| Crystal | System | Theory | Remark | Mean ICOHP per N–Cu bond for N adsorbed in an fcc hollow and coordinated to 3 Cu [eV] | Mean N–Cu bond index ICOBI at the fcc adsorption site (added N coordinated by 3 Cu) |
|---|---|---|---|---|---|
| bare Cu(111) following nitrogen adsorption, 1.5 × 10¹⁴ cm⁻² N added | 0.66 nm² cell | r2SCAN+rVV10 | from a provisional projection | -3.48 | 0.46 |